Computed values

DFT (r2SCAN) run on W₃TiLiSi₈N₁₆ (No. 160) finished: volume = 10.8 Å³/atom